First-principles data

IrSi/BP (001) Schottky junction
functional: r2SCAN with HSE06 band edges
remark: this method failed a lab check: a barrier's change between two contacts on one III–V crystal; this method failed a lab check: a barrier's change between two nitrides or other such compounds on Si or Ge
electron barrier height: 1.28 eV
hole barrier height: 0.67 eV

tetragonal Si$_3$Ge (210) [diamond structure (310)] covered by cubic CaSe (100)
functional: r2SCAN+rVV10
interfacial work of separation: 0.64 J/m^2
shortest film–substrate distance: 2.43 angstrom
interfacial dipole: -1.30 eV

CaTiO$_3$ (001) (orthorhombic perovskite type)/Pd (111) interface
functional: r2SCAN+rVV10
remark: this method failed a lab check: a work of adhesion's change between two substrates
interfacial work of separation: 1.21 J/m^2
adhesion work (no more than twice the surface energy of the metal): 1.21 J/m^2
Young–Dupré contact angle: 111 °

crystalline Zr$_3$ScN$_4$ gate on a-ZrO$_2$
functional: r2SCAN with HSE06 band edges
remark: a learned potential made the glass; doubtful
hole barrier height: 4.316 eV

cubic CuI (110) covered by zinc-blende AlSb (110)
functional: r2SCAN+rVV10
interfacial work of separation: 0.89 J/m^2
shortest cross-interface distance d$_{min}$: 2.48 angstrom
interfacial dipole: 0.26 eV

largely disordered PbW gate on a-HfO$_2$, with 7 interfacial O atoms per nm²
functional: r2SCAN with HSE06 band edges
remark: a learned potential made the glass; doubtful
hole barrier height: 3.405 eV

Cd$_3$Bi gate on a-SiO$_2$
functional: r2SCAN with HSE06 band edges
remark: a learned potential made the glass; doubtful
hole barrier height: 5.306 eV

hexagonal MoSe$_2$ (0001) covered by orthorhombic ZrPtGe (001)
functional: r2SCAN+rVV10
remark: this method failed a lab check: work of separation
interfacial work of separation: 0.84 J/m^2

Ge-doped TiSi(001)/Si(111) interface (Ge on Si site), 1.95·10¹⁴ at./cm²
functional: HSE
remark: an idealized interface; the same calculation in r2SCAN failed its lab check
electron Schottky barrier height: 0.34 eV
Φ$_{Bp}$: 0.81 eV

Ru$_3$Fe gate on a-HfO$_2$
functional: r2SCAN with HSE06 band edges
remark: a learned potential made the glass; doubtful
hole barrier height: 3.485 eV

Al$_{0.75}$Ga$_{0.25}$As$_{0.75}$Sb$_{0.25}$/Ge interface grown on Ge(110)
functional: HSE06+SOC
valence band lineup (Al$_{0.75}$Ga$_{0.25}$As$_{0.75}$Sb$_{0.25}$ measured from Ge): -0.628 eV
calculated band gap E$_g$ of Al$_{0.75}$Ga$_{0.25}$As$_{0.75}$Sb$_{0.25}$: 1.275 eV
calculated band gap E$_g$ of Ge: 0.716 eV

substitutional Se on the Ge/Si site at the NiSi$_{0.5}$Ge$_{0.5}$(10-1)/Si$_{0.5}$Ge$_{0.5}$(111) interface, 1.88·10¹⁴ at./cm²
functional: r²SCAN
remark: an idealized interface; this method failed its lab check
E(Ge site, bulk Si$_{0.5}$Ge$_{0.5}$) − E(main interface site): 2.55 eV
E(Si site, bulk Si$_{0.5}$Ge$_{0.5}$) − E(main interface site): 2.62 eV
relative energy (Si-site substitution in the 6th Si$_{0.5}$Ge$_{0.5}$ atomic layer vs. main interfacial site): 2.56 eV
energy relative to the main interface site (Ge site, third atomic layer of Si$_{0.5}$Ge$_{0.5}$): 1.89 eV
impurity energy on the Ge sublattice in the first atomic plane of Si$_{0.5}$Ge$_{0.5}$, referenced to the principal interfacial site: 1.42 eV
impurity energy on the Ge sublattice in the first atomic plane of NiSi$_{0.5}$Ge$_{0.5}$, referenced to the principal interfacial site: 0.00 eV

Hf$_2$Si/Si (110) Schottky junction, with segregated Mo
functional: r2SCAN with HSE06 band edges
remark: this method failed its lab check
electron barrier height: 0.44 eV
hole barrier height: 0.68 eV

tetragonal BaTiO$_3$ (100) on top of trigonal La$_2$O$_3$ (0001)
functional: r2SCAN+rVV10 with HSE06 band edges
valence band lineup (BaTiO$_3$ measured from La$_2$O$_3$): -0.24 eV
conduction band lineup (BaTiO$_3$ measured from La$_2$O$_3$): -2.23 eV

ScCu$_2$Ga/c-BN (110) Schottky junction
functional: r2SCAN with HSE06 band edges
remark: this method failed its lab check
electron barrier height: 2.67 eV
hole barrier height: 3.11 eV

hexagonal NiAs (10-10) covered by cubic MgAg (100)
functional: r2SCAN+rVV10
interfacial work of separation: 1.80 J/m^2
shortest film–substrate distance: 2.48 angstrom
contact potential difference (CPD): -1.59 eV

interstitial H atom at the interface between C54-TiSi$_2$(311) and the Si(111) substrate, 1.3·10¹⁴ at./cm²
functional: HSE
remark: an idealized interface; the same calculation in r2SCAN failed its lab check
electron Schottky barrier height: 0.38 eV
Φ$_{Bp}$: 0.77 eV

tetragonal InGaAs$_2$ (001) [zincblende (100)] on top of cubic CuI (100), coincidence cell 2
functional: r2SCAN+rVV10
remark: not checked against measurements
valence band lineup (InGaAs$_2$ measured from CuI): -0.69 eV
conduction band lineup (InGaAs$_2$ measured from CuI): -1.99 eV

VPt$_3$/CdSe (000-1) Schottky junction
functional: r²SCAN
areal energy density of the interface: 1.04 J/m^2

Pnma GeS(100) on P63/mmc CuAlO2(10-10)
functional: r2SCAN+rVV10 with HSE06 band edges
valence band lineup (GeS measured from CuAlO$_2$): 1.10 eV
conduction band lineup (GeS measured from CuAlO$_2$): -0.71 eV

SrHfO$_3$ (001) (orthorhombic perovskite type)/Ba (110) interface
functional: r2SCAN+rVV10 with HSE06 band edges
electron barrier height: 0.94 eV

monolayer InSe in contact with ZrSiS
functional: r2SCAN+rVV10 with HSE06 band edges
remark: this method failed a lab check: a barrier's change between two contacts, against spectra
electron barrier height: 0.702 eV
hole barrier height: 1.71 eV

tetragonal CuGaSe$_2$ (101) on top of tetragonal ZnGeAs$_2$ (101), coincidence cell 2
functional: r2SCAN+rVV10 with dielectric-dependent hybrid r2SCAN band edges
remark: this method missed its lab check
valence band lineup (CuGaSe$_2$ measured from ZnGeAs$_2$): -0.68 eV
conduction band lineup (CuGaSe$_2$ measured from ZnGeAs$_2$): -0.34 eV

Os on InGaAs2(001)
functional: r²SCAN
areal energy density of the interface: 1.83 J/m^2